Computed values

Formula & Space group & Method & Result \\
\hline
orthorhombic Co$_3$Ti$_4$V & Pmmm, orthorhombic & DFT-r2SCAN & site moments (V) 1.69 μB \\
monoclinic Cl$_6$InNaTl$_2$ & P2$_1$/c, monoclinic & r2SCAN+rVV10 & energy above hull 0.0 meV/atom; cohesive energy 3.17 eV/atom; density 4.71 g/cm³; formation energy with spin-orbit coupling -1.494 eV/atom \\